* amorphous InGaZnO4 of low density (4.75 g/cm³), O atom (bonded to 2 In and 1 Ga; 3.87 Å from the defect) at interstitial H (charge +1; as a hydroxyl; nearest metals Zn at 2.5 Å, In at 2.6 Å, Zn at 2.6 Å, In at 2.8 Å and In at 3.0 Å): DFT (r2SCAN) (remark: such values missed their lab check; a learned potential made the glass) NQCC C_Q for ¹⁷O 3.64 MHz, quadrupolar asymmetry 0.70
* a-InGaZnO (In:Ga:Zn = 4:2:3), O atom (bonded to 2 In and 2 Zn; 3.61 Å from the defect) at interstitial H (charge +1; as a hydroxyl; nearest metals Zn at 2.5 Å, Zn at 2.7 Å, Zn at 2.8 Å, In at 2.9 Å and Ga at 3.6 Å): HSE06 on r²SCAN geometries (remark: such values missed their lab check; a learned potential made the glass) NQCC C_Q for ¹⁷O -3.01 MHz
* non-crystalline In-Ga oxide of metal composition In:Ga = 1:5, O atom (bonded to 1 In and 2 Ga; 3.15 Å from the defect) at interstitial H (charge +1; as a hydroxyl; nearest metals In at 2.4 Å, Ga at 2.5 Å, In at 2.6 Å, Ga at 3.0 Å and Ga at 3.4 Å): HSE06 on r²SCAN geometries (remark: such values missed their lab check; a learned potential made the glass) NQCC C_Q for ¹⁷O -4.08 MHz
* a-InGaZnO (In:Ga:Zn = 1:1:2), O atom (bonded to 1 In and 3 Zn at 1.94 to 2.14 Å), defect-free quenched configuration #4: HSE06 on r²SCAN geometries (remark: such values missed their lab check; a learned potential made the glass) NQCC C_Q for ¹⁷O -1.43 MHz